Relaxed structures from a DFT study of W on Ge's site in Ge4Se3S (P-1)

They can include metastable forms and reference structures, such as a clean host or a free molecule. Learned potentials proposed many of the starting structures, and made any amorphous part.

A periodic cell (Ge31S8Se24W, charge +4), relaxed in r2SCAN+rVV10:
64
Lattice="-11.7588 0.0165 -0.0215 3.5389 -2.9523 -10.8487 -3.7098 -11.5476 0.0072" pbc="T T T"
Ge -6.105 -13.158 -9.825
Ge -7.033 -8.03 -9.819
Ge -3.524 -10.454 -9.619
Ge -1.087 -7.717 -9.636
Ge 1.433 -5.085 -9.377
Ge -4.673 -4.569 -9.375
Se 0.155 -11.467 -9.325
Se -9.469 -8.233 -9.309
Se -3.582 -7.962 -9.26
Se -1.097 -5.183 -9.278
Se -7.243 -4.819 -9.276
Se 1.757 -2.546 -9.317
Ge -9.166 -10.76 -9.23
Se -6.086 -10.688 -9.15
Se -8.709 -13.597 -9.042
W -11.232 -13.893 -8.908
S -2.948 -11.033 -7.277
Se -1.759 -2.145 -7.32
Se -6.567 -7.786 -7.181
Se -0.656 -8.198 -7.131
S -4.105 -5.017 -7.11
Ge -2.972 -13.401 -6.955
S -10.001 -5.376 -7.031
Ge -0.613 -10.717 -6.901
S -8.886 -10.733 -6.811
Ge -9.932 -7.814 -6.759
Ge -4.041 -7.441 -6.764
Ge -1.702 -4.649 -6.827
Ge -7.672 -5.137 -6.698
Ge -6.507 -10.295 -6.554
Se -7.7 -2.322 -6.645
Ge -8.858 -12.977 -5.869
Ge -4.374 -9.676 -4.214
Ge -2.034 -6.914 -4.19
Ge -10.263 -9.576 -4.128
Ge -7.895 -6.822 -4.112
Ge -11.304 -3.91 -4.149
Ge -5.398 -3.921 -4.082
Ge -3.06 -1.256 -4.089
Se -4.32 -12.278 -4.048
Ge -9.085 -1.094 -4.046
S -1.984 -9.355 -3.899
Se -11.27 -6.462 -3.864
Se -5.374 -6.452 -3.873
Se -10.219 -12.148 -3.78
S -7.875 -9.233 -3.799
S -2.993 -3.602 -3.804
S -8.932 -3.508 -3.732
Se -4.88 -9.36 -1.705
Se -2.443 -6.485 -1.674
Se -11.829 -3.54 -1.667
Se -3.481 -0.659 -1.687
Se -10.839 -9.27 -1.625
Se -8.349 -6.39 -1.648
Se -5.908 -3.58 -1.612
Se -9.479 -0.601 -1.621
Ge -7.366 -9.663 -1.451
Ge -13.396 -9.583 -1.541
Ge -0.245 -1.016 -1.5
Ge -4.929 -6.84 -1.362
Ge -10.861 -6.749 -1.405
Ge -2.564 -3.957 -1.403
Ge -8.464 -3.84 -1.38
Ge -5.941 -1.099 -1.276

A periodic cell (Ge31S8Se24W, charge +2, atomic moments summing to 1.7 μB), relaxed in r2SCAN+rVV10 with forces of up to 0.10 eV/Å left:
64
Lattice="-11.7588 0.0165 -0.0215 3.5389 -2.9523 -10.8487 -3.7098 -11.5476 0.0072" pbc="T T T"
W -11.851 -13.618 -10.095
Ge -7.131 -7.469 -9.775
Ge -5.811 -13.375 -9.518
Ge -9.244 -10.579 -9.497
Ge -1.13 -7.725 -9.496
Se -2.455 -13.984 -9.361
Se -0.01 -11.13 -9.416
Ge -3.438 -10.568 -9.428
Ge 1.292 -4.993 -9.4
Se -7.183 -4.729 -9.362
Ge -4.56 -4.713 -9.434
Se -9.523 -8.05 -9.276
Se -8.308 -13.749 -9.237
Se -5.948 -10.858 -9.191
Se -3.602 -8.06 -9.184
Se -1.226 -5.202 -9.203
Se -7.677 -2.127 -7.491
Se -6.619 -7.788 -7.194
S -2.883 -11.044 -7.085
S -8.891 -10.846 -7.109
S -10.013 -5.185 -7.058
S -4.142 -5.092 -7.064
Se -0.627 -8.148 -7.034
Se -1.66 -2.224 -7.03
Ge -12.266 -10.7 -6.856
Ge -8.897 -13.266 -6.78
Ge -7.648 -4.635 -6.801
Ge 0.898 -1.886 -6.83
Ge -6.528 -10.34 -6.745
Ge -9.882 -7.624 -6.735
Ge -4.12 -7.501 -6.719
Ge -1.732 -4.764 -6.727
Ge -8.928 -1.201 -4.247
Ge -10.218 -9.74 -4.081
Ge -7.887 -6.968 -4.096
Ge -5.447 -4.023 -4.106
Ge -11.315 -3.908 -4.135
Ge -3.158 -1.137 -4.108
Ge -4.331 -9.673 -3.95
Ge -2.046 -6.903 -4.049
Se -10.141 -12.295 -3.842
S -8.924 -3.601 -3.846
S -3.066 -3.551 -3.777
Se -4.297 -12.204 -3.736
S -7.83 -9.373 -3.7
Se -5.38 -6.57 -3.707
Se -11.291 -6.427 -3.743
S -1.974 -9.323 -3.595
Se -9.299 -0.752 -1.743
Se -10.79 -9.34 -1.552
Se -8.336 -6.482 -1.61
Se -2.438 -6.381 -1.576
Se -5.959 -3.63 -1.609
Se -11.888 -3.401 -1.564
Se -3.541 -0.729 -1.608
Se -4.834 -9.41 -1.382
Ge -8.473 -3.953 -1.437
Ge -2.681 -3.836 -1.383
Ge 0.018 -0.951 -1.367
Ge -13.246 -9.837 -1.316
Ge -7.428 -9.765 -1.294
Ge -6.036 -1.115 -1.305
Ge -10.821 -6.797 -1.247
Ge -4.895 -6.777 -1.125

A periodic cell (Ge31S8Se24W, atomic moments summing to 1.7 μB), relaxed in r2SCAN+rVV10:
64
Lattice="-11.7588 0.0165 -0.0215 3.5389 -2.9523 -10.8487 -3.7098 -11.5476 0.0072" pbc="T T T"
W -0.231 -13.227 -10.372
Ge -5.76 -13.484 -9.489
Ge -9.348 -10.524 -9.535
Ge -6.905 -7.721 -9.516
Ge -1.071 -7.694 -9.497
Ge 1.329 -4.803 -9.504
Se -2.521 -13.83 -9.394
Se -0.104 -10.861 -9.4
Ge -3.432 -10.596 -9.402
Ge -4.418 -4.877 -9.39
Se -6.946 -5.218 -9.264
Se -8.235 -13.882 -9.244
Se -5.941 -10.952 -9.182
Se -3.568 -8.07 -9.18
Se -9.422 -8.002 -9.23
Se -1.172 -5.176 -9.181
Se -7.65 -2.174 -7.802
S -8.908 -10.914 -7.155
S -9.948 -5.105 -7.154
S -2.911 -10.99 -7.056
Se -0.623 -8.073 -7.004
Se -6.531 -8.019 -6.997
S -4.031 -5.183 -7.01
Se -1.618 -2.265 -6.988
Ge -2.763 -13.409 -6.854
Ge -8.975 -13.332 -6.891
Ge -12.271 -10.643 -6.874
Ge -7.578 -4.581 -6.9
Ge -9.871 -7.529 -6.755
Ge -6.524 -10.568 -6.72
Ge -4.002 -7.601 -6.684
Ge -1.626 -4.799 -6.687
Ge -8.978 -1.186 -4.159
Ge -10.333 -9.712 -4.058
Ge -7.942 -6.914 -4.117
Ge -5.433 -3.936 -4.134
Ge -3.085 -1.127 -4.083
Ge -4.348 -9.725 -4.049
Ge -2.041 -6.956 -4.025
Ge 0.394 -3.906 -4.02
Se -10.168 -12.27 -3.872
S -7.924 -9.335 -3.754
Se -11.293 -6.452 -3.775
Se -5.403 -6.496 -3.796
S -8.947 -3.594 -3.804
S -3.037 -3.54 -3.749
Se -4.262 -12.208 -3.622
S -2.046 -9.366 -3.5
Se -5.01 -9.263 -1.554
Se -8.365 -6.478 -1.618
Se -2.487 -6.38 -1.584
Se -5.968 -3.589 -1.632
Se -9.28 -0.799 -1.636
Se -3.582 -0.657 -1.617
Se -10.869 -9.367 -1.544
Se -11.842 -3.438 -1.53
Ge -7.593 -9.678 -1.37
Ge -8.485 -3.944 -1.417
Ge -2.597 -3.831 -1.356
Ge -6.074 -1.063 -1.351
Ge -10.876 -6.84 -1.267
Ge -4.997 -6.678 -1.268
Ge -13.463 -9.934 -1.184
Ge 0.03 -0.841 -1.16

A periodic cell (Ge31S8Se24W, charge -2), relaxed in r2SCAN+rVV10 with forces of up to 0.21 eV/Å left:
64
Lattice="-11.7588 0.0165 -0.0215 3.5389 -2.9523 -10.8487 -3.7098 -11.5476 0.0072" pbc="T T T"
W -0.284 -13.184 -10.372
Ge -9.375 -10.54 -9.566
Ge 1.341 -4.753 -9.559
Ge -5.723 -13.531 -9.498
Ge -6.877 -7.769 -9.482
Ge -1.061 -7.713 -9.54
Se -2.59 -13.799 -9.405
Se -0.129 -10.794 -9.415
Ge -3.391 -10.649 -9.381
Ge -4.384 -4.918 -9.369
Se -8.197 -13.934 -9.224
Se -5.913 -10.996 -9.189
Se -3.551 -8.112 -9.179
Se -9.4 -8.007 -9.223
Se -6.907 -5.28 -9.237
Se -1.171 -5.188 -9.196
Se -7.671 -2.169 -7.87
S -8.897 -10.941 -7.182
S -9.943 -5.093 -7.191
S -2.887 -11.019 -7.043
Se -6.503 -8.084 -6.971
Se -0.613 -8.076 -7.022
S -4.008 -5.225 -6.996
Se -1.595 -2.3 -6.972
Ge -9 -13.354 -6.91
Ge -12.245 -10.653 -6.88
Ge -7.579 -4.552 -6.921
Ge -9.871 -7.514 -6.761
Ge 0.97 -1.914 -6.848
Ge -6.508 -10.64 -6.732
Ge -3.967 -7.65 -6.675
Ge -1.595 -4.836 -6.698
Ge -9.04 -1.145 -4.168
Ge -7.961 -6.897 -4.119
Ge -5.444 -3.896 -4.119
Ge -3.057 -1.122 -4.068
Ge -10.379 -9.656 -4.035
Ge -4.412 -9.73 -3.98
Ge -2.071 -7.022 -4.022
Ge 0.351 -3.908 -3.999
Se -10.214 -12.226 -3.904
S -7.946 -9.307 -3.764
Se -11.311 -6.478 -3.824
Se -5.421 -6.457 -3.801
S -8.977 -3.585 -3.839
S -3.043 -3.542 -3.736
Se -4.285 -12.186 -3.548
S -2.114 -9.392 -3.459
Se -9.286 -0.813 -1.663
Se -10.914 -9.339 -1.561
Se -8.388 -6.441 -1.639
Se -2.509 -6.413 -1.594
Se -6.012 -3.518 -1.642
Se -3.631 -0.626 -1.632
Se -5.075 -9.223 -1.467
Ge -8.533 -3.897 -1.462
Se -11.833 -3.494 -1.546
Ge -7.645 -9.643 -1.373
Ge -2.547 -3.872 -1.353
Ge -6.129 -0.993 -1.389
Ge -10.916 -6.838 -1.315
Ge -5.04 -6.657 -1.278
Ge -13.625 -9.981 -1.051
Ge 0.066 -0.669 -0.971

A periodic cell (Ge31S8Se24W, charge -1, atomic moments summing to 0.9 μB), relaxed in r2SCAN+rVV10 with forces of up to 0.10 eV/Å left:
64
Lattice="-11.7588 0.0165 -0.0215 3.5389 -2.9523 -10.8487 -3.7098 -11.5476 0.0072" pbc="T T T"
W -0.292 -13.191 -10.414
Ge -5.749 -13.515 -9.468
Ge -9.351 -10.532 -9.536
Ge -6.895 -7.748 -9.492
Ge -1.066 -7.7 -9.506
Ge 1.318 -4.785 -9.522
Se -2.568 -13.822 -9.394
Se -0.107 -10.829 -9.413
Ge -3.411 -10.628 -9.399
Ge -4.418 -4.893 -9.382
Se -6.945 -5.249 -9.255
Se -8.225 -13.905 -9.233
Se -5.925 -10.977 -9.187
Se -3.56 -8.097 -9.184
Se -9.411 -8.011 -9.217
Se -1.182 -5.178 -9.182
Se -7.675 -2.159 -7.834
S -8.902 -10.934 -7.159
S -9.959 -5.099 -7.166
S -2.898 -11.007 -7.059
Se -6.519 -8.061 -6.979
Se -0.624 -8.073 -7.006
S -4.033 -5.206 -7.008
Se -1.61 -2.286 -6.965
Ge -8.997 -13.348 -6.902
Ge -12.26 -10.65 -6.887
Ge -7.593 -4.555 -6.917
Ge 0.962 -1.889 -6.854
Ge -6.51 -10.615 -6.726
Ge -3.986 -7.63 -6.685
Ge -9.879 -7.519 -6.748
Ge -1.626 -4.823 -6.686
Ge -9.001 -1.174 -4.172
Ge -7.962 -6.9 -4.117
Ge -5.437 -3.914 -4.124
Ge -3.059 -1.123 -4.069
Ge -10.379 -9.679 -4.031
Ge -4.371 -9.737 -4.045
Ge -2.061 -7.005 -4.03
Ge 0.359 -3.899 -3.996
Se -10.191 -12.245 -3.884
S -7.956 -9.314 -3.757
Se -11.308 -6.462 -3.803
Se -5.418 -6.473 -3.806
S -8.967 -3.592 -3.827
S -3.038 -3.54 -3.741
Se -4.265 -12.194 -3.579
S -2.089 -9.39 -3.482
Se -9.26 -0.818 -1.654
Se -8.387 -6.455 -1.628
Se -2.5 -6.398 -1.596
Se -5.993 -3.554 -1.634
Se -3.607 -0.632 -1.621
Se -10.912 -9.35 -1.541
Se -5.067 -9.238 -1.538
Se -11.84 -3.46 -1.526
Ge -7.639 -9.646 -1.375
Ge -8.514 -3.919 -1.445
Ge -2.572 -3.853 -1.35
Ge -6.096 -1.027 -1.37
Ge -10.913 -6.837 -1.294
Ge -5.023 -6.671 -1.286
Ge -13.584 -10.009 -1.098
Ge 0.092 -0.74 -1.049

A periodic cell (Ge31S8Se24W, charge +1, atomic moments summing to 2.5 μB), relaxed in r2SCAN+rVV10 with forces of up to 0.11 eV/Å left:
64
Lattice="-11.7588 0.0165 -0.0215 3.5389 -2.9523 -10.8487 -3.7098 -11.5476 0.0072" pbc="T T T"
W -0.219 -13.244 -10.306
Ge -5.783 -13.466 -9.49
Ge -9.287 -10.533 -9.48
Ge -6.898 -7.718 -9.498
Ge -1.077 -7.691 -9.501
Ge 1.346 -4.867 -9.464
Se -2.512 -13.851 -9.399
Se -0.08 -10.872 -9.401
Ge -3.441 -10.585 -9.414
Ge -4.429 -4.863 -9.392
Se -6.957 -5.207 -9.272
Se -8.26 -13.863 -9.248
Se -5.947 -10.936 -9.177
Se -3.573 -8.062 -9.18
Se -9.417 -8.024 -9.216
Se -1.161 -5.173 -9.188
Se -7.654 -2.184 -7.755
S -2.904 -10.994 -7.064
S -8.899 -10.91 -7.115
S -9.949 -5.123 -7.127
Se -0.63 -8.077 -7.008
Se -6.532 -8.004 -6.986
S -4.033 -5.169 -7.016
Se -1.625 -2.261 -6.998
Ge -8.965 -13.333 -6.874
Ge -12.274 -10.637 -6.87
Ge -7.573 -4.609 -6.891
Ge -2.773 -13.405 -6.848
Ge -6.505 -10.553 -6.708
Ge -9.88 -7.553 -6.737
Ge -4.001 -7.585 -6.684
Ge -1.631 -4.792 -6.694
Ge -8.967 -1.186 -4.192
Ge -10.332 -9.726 -4.068
Ge -7.958 -6.927 -4.104
Ge -2.055 -6.904 -4.051
Ge -5.442 -3.962 -4.149
Ge 0.41 -3.887 -4.057
Ge -3.111 -1.139 -4.11
Ge -4.346 -9.726 -4.046
Se -10.174 -12.271 -3.842
Se -5.417 -6.517 -3.789
Se -11.305 -6.42 -3.779
S -8.944 -3.578 -3.797
S -3.045 -3.551 -3.768
Se -4.278 -12.225 -3.673
S -7.946 -9.34 -3.714
S -2.026 -9.336 -3.564
Se -9.321 -0.753 -1.676
Se -8.391 -6.47 -1.606
Se -2.489 -6.372 -1.595
Se -5.961 -3.605 -1.637
Se -3.567 -0.687 -1.628
Se -10.902 -9.325 -1.529
Se -4.973 -9.278 -1.536
Se -11.86 -3.433 -1.533
Ge -8.476 -3.94 -1.401
Ge -2.644 -3.827 -1.375
Ge -13.347 -9.862 -1.287
Ge -7.533 -9.72 -1.33
Ge -10.908 -6.771 -1.267
Ge -4.992 -6.679 -1.262
Ge -6.054 -1.091 -1.317
Ge -0.005 -0.957 -1.236

A periodic cell (Ge31S8Se24W, charge +3, atomic moments summing to 0.9 μB), relaxed in r2SCAN+rVV10:
64
Lattice="-11.7588 0.0165 -0.0215 3.5389 -2.9523 -10.8487 -3.7098 -11.5476 0.0072" pbc="T T T"
Ge -7.034 -7.961 -9.761
Ge -6.157 -13.177 -9.735
Ge -3.501 -10.502 -9.558
Ge -1.084 -7.708 -9.621
Ge 1.437 -5.06 -9.437
Ge -4.569 -4.637 -9.438
Se -2.018 -14.072 -9.297
Se 0.11 -11.387 -9.316
Ge -9.192 -10.768 -9.324
Se -9.463 -8.221 -9.304
Se -3.575 -7.996 -9.252
Se -1.104 -5.171 -9.283
Se -7.141 -4.794 -9.272
Se -6.064 -10.687 -9.144
Se -8.676 -13.708 -8.978
W -11.288 -13.845 -8.927
Se -1.764 -2.152 -7.268
S -2.958 -11.021 -7.211
Se -6.565 -7.786 -7.159
Se -0.648 -8.165 -7.119
S -9.956 -5.364 -7.079
S -4.065 -5.06 -7.114
Ge -2.967 -13.401 -6.933
S -8.886 -10.762 -6.87
Ge -0.599 -10.692 -6.893
Ge -9.91 -7.788 -6.773
Ge -4.021 -7.46 -6.76
Ge -7.628 -5.093 -6.757
Ge -1.684 -4.675 -6.83
Se -7.719 -2.291 -6.657
Ge -6.521 -10.315 -6.571
Ge -8.863 -12.992 -5.927
Ge -4.376 -9.68 -4.208
Ge -2.03 -6.922 -4.182
Ge -10.266 -9.603 -4.136
Ge -7.917 -6.838 -4.116
Ge -11.303 -3.911 -4.149
Ge -5.412 -3.927 -4.091
Ge -3.068 -1.249 -4.098
Se -4.318 -12.278 -4.012
Ge -9.068 -1.099 -4.038
S -1.986 -9.358 -3.867
Se -11.269 -6.464 -3.862
Se -5.386 -6.455 -3.873
Se -10.207 -12.163 -3.776
S -7.88 -9.256 -3.81
S -3.007 -3.6 -3.809
S -8.931 -3.514 -3.731
Se -4.884 -9.358 -1.706
Se -2.45 -6.48 -1.677
Se -11.835 -3.541 -1.664
Se -3.478 -0.665 -1.689
Se -10.829 -9.285 -1.627
Se -8.351 -6.407 -1.644
Se -5.917 -3.583 -1.613
Se -9.465 -0.612 -1.61
Ge -7.373 -9.664 -1.452
Ge -13.372 -9.595 -1.508
Ge -0.238 -1.023 -1.467
Ge -10.861 -6.759 -1.391
Ge -4.939 -6.838 -1.362
Ge -8.468 -3.857 -1.374
Ge -2.576 -3.95 -1.405
Ge -5.94 -1.101 -1.242

A periodic cell (Ge31S8Se24W, charge +4), relaxed in r2SCAN+rVV10:
64
Lattice="-11.7588 0.0165 -0.0215 3.5389 -2.9523 -10.8487 -3.7098 -11.5476 0.0072" pbc="T T T"
Se 0.039 -11.087 -9.751
Ge -7.001 -7.5 -9.837
Ge -11.786 -13.877 -9.614
Ge -1.126 -7.785 -9.503
Ge -5.937 -13.238 -9.433
Ge -8.98 -10.561 -9.411
Ge -3.662 -10.493 -9.432
Se -9.416 -8.072 -9.393
Ge 1.339 -5.07 -9.429
Ge -4.505 -4.633 -9.376
Se -2.499 -14.072 -9.314
Se -7.066 -4.97 -9.172
Se -8.418 -13.653 -9.052
Se -3.581 -8.037 -9.081
Se -1.157 -5.298 -9.134
Se -6.078 -10.776 -8.819
W -11.883 -10.994 -7.496
S -2.413 -11.216 -7.117
Se -0.427 -8.555 -7.062
Se -6.587 -7.702 -7.071
S -9.927 -5.375 -7.055
Se -7.822 -1.912 -7.053
S -9.5 -10.768 -7.03
S -4.042 -4.999 -7.009
Se -1.626 -2.215 -7.001
Ge -9.744 -7.773 -6.875
Ge 0.891 -2.059 -6.834
Ge -1.653 -4.737 -6.657
Ge -8.999 -13.157 -6.561
Ge -4.058 -7.344 -6.565
Ge -7.58 -5.155 -6.625
Ge -6.525 -9.975 -5.852
Ge -2.032 -6.902 -4.197
Ge -11.251 -3.957 -4.154
Ge -4.357 -9.782 -4.115
Ge -10.383 -9.683 -4.097
Ge -7.985 -6.779 -4.081
Ge -5.456 -3.819 -4.122
Ge -9.025 -1.159 -4.086
Ge -3.136 -1.135 -4.137
S -2.028 -9.34 -3.908
S -7.929 -9.24 -3.854
Se -5.448 -6.39 -3.933
Se -4.314 -12.264 -3.849
Se -10.214 -12.226 -3.798
Se -11.271 -6.496 -3.829
S -8.88 -3.578 -3.783
S -3.044 -3.513 -3.829
Se -4.952 -9.299 -1.758
Se -2.512 -6.405 -1.743
Se -3.549 -0.646 -1.666
Se -10.801 -9.347 -1.616
Se -8.365 -6.448 -1.588
Se -5.936 -3.559 -1.603
Se -11.837 -3.521 -1.646
Se -9.416 -0.64 -1.62
Ge -13.345 -9.652 -1.527
Ge -5.024 -6.727 -1.468
Ge -2.627 -3.875 -1.455
Ge -7.422 -9.683 -1.445
Ge -8.459 -3.877 -1.414
Ge -0.138 -1.018 -1.355
Ge -10.877 -6.83 -1.343
Ge -6.04 -1.024 -1.289

A periodic cell (Ge31S8Se24W, charge +2, atomic moments summing to 1.7 μB), relaxed in r2SCAN+rVV10 with forces of up to 0.10 eV/Å left:
64
Lattice="-11.7588 0.0165 -0.0215 3.5389 -2.9523 -10.8487 -3.7098 -11.5476 0.0072" pbc="T T T"
Ge -5.906 -13.45 -9.514
Ge -11.832 -13.201 -9.457
Ge -6.997 -7.421 -9.516
Ge -3.338 -10.643 -9.359
Ge -9.398 -10.469 -9.386
Ge -1.024 -7.811 -9.431
Ge 1.372 -4.831 -9.398
Ge -4.649 -4.726 -9.403
Se -2.541 -13.812 -9.242
Se -8.437 -13.734 -9.24
Se -5.878 -10.924 -9.225
Se -3.517 -8.128 -9.205
Se -9.467 -7.929 -9.202
Se -1.136 -5.253 -9.16
Se -7.136 -4.915 -8.998
Se -0.142 -10.736 -8.735
S -8.76 -10.834 -7.063
S -4.111 -5.149 -7.069
Se -6.509 -7.947 -7.048
S -10.061 -5.11 -7.003
Se -1.792 -2.281 -7.021
Se -11.437 -13.278 -6.895
S -2.957 -11.085 -6.896
Ge -6.391 -10.473 -6.753
Se -0.598 -8.186 -6.824
Ge 0.722 -1.983 -6.751
Ge -8.799 -13.21 -6.742
Ge -4.021 -7.555 -6.745
Ge -9.838 -7.527 -6.677
Ge -1.761 -4.807 -6.718
Ge -7.808 -4.503 -6.395
W -12.495 -10.701 -6.161
Ge -1.859 -6.964 -4.512
Ge -4.336 -9.906 -4.381
Ge -10.233 -9.887 -4.244
S -1.851 -9.536 -4.165
Ge -7.901 -6.897 -4.242
Ge 0.355 -3.892 -4.18
Ge -3.119 -1.228 -4.179
Ge -12.536 -12.56 -4.084
Ge -5.466 -3.98 -4.123
Se -4.303 -12.387 -3.861
S -7.911 -9.339 -3.931
Se -5.403 -6.525 -3.878
Se -11.193 -6.435 -3.906
S -8.983 -3.372 -3.948
S -3.082 -3.617 -3.83
Se -10.08 -12.343 -3.721
Se -4.825 -9.426 -1.833
Se -10.768 -9.336 -1.829
Se -2.444 -6.568 -1.833
Se -8.376 -6.388 -1.751
Ge -13.267 -9.652 -1.7
Se -11.853 -3.594 -1.679
Se -3.511 -0.707 -1.657
Se -9.459 -0.629 -1.734
Se -5.961 -3.641 -1.611
Ge -7.347 -9.708 -1.528
Ge -2.613 -4.057 -1.467
Ge -8.489 -3.873 -1.483
Ge -4.908 -6.92 -1.415
Ge -10.868 -6.801 -1.415
Ge -0.24 -1.072 -1.354
Ge -5.974 -1.13 -1.177

A periodic cell (Ge31S8Se24W, atomic moments summing to 1.7 μB), relaxed in r2SCAN+rVV10 with forces of up to 0.22 eV/Å left:
64
Lattice="-11.7588 0.0165 -0.0215 3.5389 -2.9523 -10.8487 -3.7098 -11.5476 0.0072" pbc="T T T"
Ge -6.987 -7.697 -9.576
Ge -5.779 -13.469 -9.519
Ge -4.475 -4.84 -9.478
Ge -11.759 -13.203 -9.353
Ge -1.037 -7.736 -9.424
Ge 1.415 -4.755 -9.385
Se -8.308 -13.838 -9.321
Ge -9.494 -10.584 -9.274
Ge -3.316 -10.591 -9.286
Se -7.003 -5.158 -9.273
Se -5.86 -10.942 -9.233
Se -3.552 -8.054 -9.221
Se -9.492 -8.037 -9.178
Se -1.1 -5.181 -9.181
Se -2.47 -13.755 -9.109
Se -0.127 -10.842 -8.395
Se -6.529 -8.028 -7.08
S -9.898 -5.109 -7.056
S -4.079 -5.137 -7.099
S -8.742 -10.998 -7.032
Se -7.492 -2.321 -7.003
Se -1.746 -2.229 -7.018
Se -0.686 -7.897 -6.861
S -3.05 -10.864 -6.834
Ge -4.031 -7.558 -6.752
Ge -7.49 -4.832 -6.757
Ge -4.961 -1.885 -6.82
Ge -6.398 -10.563 -6.74
Ge -9.922 -7.508 -6.668
Ge -1.701 -4.752 -6.7
Ge -2.956 -13.281 -6.592
W -0.882 -10.268 -5.898
Ge -10.452 -9.989 -4.359
Ge -12.498 -12.435 -4.347
Ge -4.497 -9.771 -4.253
Ge -7.983 -6.967 -4.244
Ge -2.06 -6.794 -4.223
Ge -5.463 -3.982 -4.165
Ge 0.469 -3.882 -4.195
Ge -3.116 -1.183 -4.176
S -2.053 -9.298 -3.959
Se -4.308 -12.294 -3.864
S -7.948 -9.373 -3.938
Se -5.446 -6.535 -3.904
Se -11.301 -6.424 -3.891
S -8.928 -3.455 -3.932
Se -10.054 -12.394 -3.84
S -3.062 -3.6 -3.823
Se -10.84 -9.373 -1.915
Se -9.402 -0.606 -1.886
Se -4.938 -9.377 -1.743
Se -2.517 -6.485 -1.685
Se -8.399 -6.433 -1.736
Se -5.961 -3.64 -1.663
Se -11.843 -3.549 -1.704
Se -3.509 -0.689 -1.664
Ge -7.482 -9.683 -1.573
Ge -8.525 -3.872 -1.568
Ge -13.303 -9.672 -1.524
Ge -2.615 -3.934 -1.455
Ge -5.038 -6.851 -1.422
Ge -10.879 -6.85 -1.422
Ge -0.134 -1.03 -1.382
Ge -5.989 -1.119 -1.303

A periodic cell (Ge31S8Se24W, charge -2), relaxed in r2SCAN+rVV10 with forces of up to 0.10 eV/Å left:
64
Lattice="-11.7588 0.0165 -0.0215 3.5389 -2.9523 -10.8487 -3.7098 -11.5476 0.0072" pbc="T T T"
Ge -6.961 -7.744 -9.593
Ge -5.772 -13.501 -9.522
Ge -4.443 -4.865 -9.485
Ge -11.748 -13.193 -9.356
Ge -0.968 -7.741 -9.38
Ge 1.43 -4.765 -9.378
Se -8.294 -13.867 -9.316
Ge -9.508 -10.61 -9.273
Ge -3.297 -10.642 -9.301
Se -6.973 -5.205 -9.307
Se -5.848 -10.973 -9.245
Se -9.46 -8.06 -9.154
Se -3.495 -8.091 -9.226
Se -1.071 -5.189 -9.164
Se -2.453 -13.772 -9.084
Se -0.153 -10.832 -8.392
S -8.719 -11.027 -7.053
Se -6.492 -8.064 -7.096
S -4.041 -5.177 -7.106
S -9.838 -5.135 -7.058
Se -7.476 -2.361 -7.026
Se -1.739 -2.256 -7.02
S -3.146 -10.865 -6.836
Se -0.669 -7.843 -6.817
Ge -3.988 -7.598 -6.769
Ge -7.433 -4.859 -6.785
Ge -4.952 -1.9 -6.816
Ge -6.364 -10.602 -6.742
Ge -2.937 -13.266 -6.564
Ge -9.892 -7.535 -6.629
Ge -1.672 -4.782 -6.643
W -0.958 -10.229 -5.961
Ge -12.494 -12.193 -4.502
Ge -10.704 -10.058 -4.514
Ge -4.589 -9.671 -4.17
Ge -7.957 -7.021 -4.163
Ge -2.101 -6.771 -4.198
Ge -11.22 -3.92 -4.197
Ge -6.87 -12.651 -4.121
S -2.126 -9.24 -4.072
Ge -5.482 -3.952 -4.137
Se -10.072 -12.393 -3.873
S -7.815 -9.354 -3.874
Se -11.319 -6.46 -3.867
Se -5.413 -6.495 -3.855
S -8.911 -3.602 -3.903
Se -4.366 -12.224 -3.849
S -3.092 -3.526 -3.807
Se -10.87 -9.41 -1.989
Se -9.444 -0.572 -1.961
Ge -13.35 -9.64 -1.651
Se -8.383 -6.499 -1.657
Se -2.505 -6.42 -1.663
Se -5.988 -3.613 -1.653
Se -11.856 -3.537 -1.706
Ge -7.474 -9.617 -1.552
Se -4.892 -9.337 -1.638
Ge -8.558 -3.926 -1.597
Se -3.556 -0.65 -1.631
Ge -2.627 -3.869 -1.454
Ge -10.874 -6.932 -1.413
Ge -5.014 -6.805 -1.367
Ge -6.063 -1.063 -1.352
Ge -0.131 -1.013 -1.4
